[ωB97M-V//r2SCAN+rVV10] (2×1)-reconstructed Si(100) with each dimer capped by one OH and one H (OH groups all on the same side of the row), reaction Si-H* + aniline → Si-NHPh* + H2, cell footprint 1.18 nm² (remark: r2SCAN+rVV10 missed its lab check on barriers): activation barrier (from the adsorbed state) = 1.85 eV, transition-state energy (relative to the separated reactants) = 1.07 eV